First-principles data

When a C atom (in C6H18N3Zr; bonded to 3 H and N; one of 2 alike) of the adsorbed product of the step O-Zr(NEtMe)3* + NH3 → O-Zr(NH2)(NEtMe)2* + HNEtMe (earlier: Zr(NEtMe)4 binds at O-H and loses NEtMe as HNEtMe) on α-cristobalite SiO2(101) surface with 4.9 single silanol groups per nm² (surface coverage 0.61 nm⁻²) is calculated with r2SCAN+rVV10 (remark: the product may have lower forms), the d_min(C–H) is 1.09 Å, the largest bonded C–H distance is 1.10 Å, the bonded C–N distance is 1.45 Å and the height relative to the topmost heavy atom of the surface before adsorption is 4.0 Å.